Simulation summary

SrAl$_2$O(BO$_3$)$_2$ in #155 by r2SCAN meta-GGA => net spin moment 0.00 μ_B/atom
VNBr2 in C2/m by HSE06+D3 => net spin moment 0.00 μ_B/atom
LiRhAl$_2$ in #225 by r2SCAN meta-GGA => net spin moment 0.00 μ_B/atom
Eu$_2$PtSbCl in #160 by r2SCAN meta-GGA => net spin moment 2.82 μ_B/atom